Calculated properties

Within LDA, a titanium atom occupying a manganese lattice site in trigonal V<sub>2</sub>Mn (P-3m1) (1-in-9 replacement) is found to have a density of states N(E) averaged over approximately E<sub>F</sub> ± 0.4 eV of 0.915 states/eV per atom.

ScInN2 (P3m1) was studied in PBEsol, where its ε<sub>s</sub> equals 13.0.

Within r2SCAN+D3(BJ)-ATM, hexagonal WSnS<sub>4</sub> (P-6m2) is found to have a volume of 20.3 Å3/atom.

A tungsten atom occupying a vanadium lattice site (8-fold site) in γ-LiV<sub>2</sub>O<sub>5</sub> (1-in-8 replacement) was studied in r2SCAN, where its total spin magnetic moment of the cell equals 4.999 Bohr magnetons and its maximum local spin moment equals 1.639 Bohr magnetons.

Within PET-MAD-S 1.6+D3(BJ) (machine-learned potential), In9Al2GaTe3Se9 (P31m) is found to have a volume of 29.4 Å3/atom.

Within GFN1-xTB (tight binding), 3C-silicon carbide (F-43m) is found to have a VRH shear modulus G of 137.3 GPa, a VRH Young's modulus of 336.7 GPa, a C<sub>11</sub> of 330.1 GPa, a C<sub>12</sub> of 141.9 GPa, a C<sub>44</sub> of 176.9 GPa and a Hill-averaged Poisson ratio of 0.226. Measurements on it find a shear modulus of 168 GPa (β, single crystal, unrelaxed, resolved on {111}<110> slip system, from measured elastic constants), a Young's modulus of 450 GPa (polycrystal, CVD, average of commercial grades), a C11 of 395 GPa (3C, single crystal), a C12 of 146 GPa (β (zincblende)), a C44 of 256 GPa (β, single crystal, 298 K) and a Poisson's ratio of 0.192 (β, ZnS type).

the trigonal ordered ZnS<sub>0.75</sub>Se<sub>0.25</sub> (11-20) surface (P3m1) (thickness t = 9.6 Å) was studied in HSE06, where its IP equals 6.57 eV.

An arsenic atom occupying a germanium lattice site in trigonal Si<sub>2</sub>CGe (P3m1) (1-in-9 replacement) was studied in PBEsol, where its substitution energy E<sub>sub</sub> equals 0.02 eV.

tetragonal niobium arsenide (I4<sub>1</sub>md) was studied in LDA (remark: doubtful: it includes the strain energy of another functional's geometry), where its formation energy from the elements equals -0.74 eV atom⁻¹.

Within PBE, rhombohedral lithium aluminum disulfide (R3m) is found to have a volume of 20.3 Å3/atom.

Within PBEsol, a platinum atom occupying a nickel lattice site (3-fold site) in cubic Fe<sub>3</sub>Ni<sub>20</sub>B<sub>6</sub> (Fm-3m) (1-in-20 replacement) is found to have a total spin magnetic moment of the cell of 13 Bohr magnetons and a maximum local spin moment of 3.229 Bohr magnetons.

Within PBE0@PBE, a neutral oxygen vacancy (4-fold site) in orthorhombic ordered Sn<sub>0.5</sub>Si<sub>0.5</sub>O<sub>2</sub> (Cmmm) (24-site supercell) is found to have a calculated max. energy gap near E<sub>F</sub> of 4.144 eV and a calculated HOMO-LUMO gap of 4.144 eV.